{"formula": "Cd4TeSeS2", "sg": "I-42m", "xc": "AMSET without the carriers' screening of phonons (r2SCAN's bands fitted to HSE06's, with spin-orbit coupling)", "electron mobility at room temperature (AMSET) [cm²/(V s)]": 359, "n-type PF_max at room temperature calculated with AMSET [μW/(cm K²)]": 2.5, "Seebeck coefficient calculated with AMSET at room temperature and an electron concentration of 10¹⁹ cm⁻³ [uV/K]": -91, "maximum n-type thermoelectric figure of merit at room temperature for an assumed κ_L": 0.07, "electron mobility μ_e at room temperature along the second-highest-mobility axis (AMSET) [cm²/(V s)]": 345, "polar optical phonon scattering rate of electrons in the pure crystal at room temperature [per ps]": 32.6}
{"formula": "In4Sb2S9", "sg": "P-3c1, no. 165", "xc": "AMSET without the carriers' screening of phonons (r2SCAN's bands fitted to HSE06's, with spin-orbit coupling)", "electron mobility at room temperature (AMSET) [cm²/(V s)]": 45, "n-type PF_max at room temperature calculated with AMSET [μW/(cm K²)]": 11.4, "Seebeck coefficient calculated with AMSET at room temperature and an electron concentration of 10¹⁹ cm⁻³ [uV/K]": -308, "maximum n-type thermoelectric figure of merit at room temperature for an assumed κ_L": 0.27, "electron mobility μ_e at room temperature along the second-highest-mobility axis (AMSET) [cm²/(V s)]": 48, "polar optical phonon scattering rate of electrons in the pure crystal at room temperature [per ps]": 71.9}